Simulation summary

| Formula | Method | Acceptor level [eV] |
|---|---|---|
| GaP with 20% GaAs, doped with 10^19.3 cm⁻³ Zn, grown at 1000 °C with anion share 0.48 | HSE (33% exact exchange) with charged-cell correction | 0.0427 |